Computed values

Task: estimate the r2SCAN+rVV10 result for Gd5N (C2/m).
Answer: average surface energy of the equilibrium crystal shape 1.059 J/m2, dominant facet family's share of the equilibrium crystal shape (ECS) area 26 %, Wulff shape flatness 1.06, elongation of the Wulff polyhedron 1.09, Wulff shape sphericity Ψ 0.93 and energy of formation of a 5 nm nanocrystal -0.328 eV per atom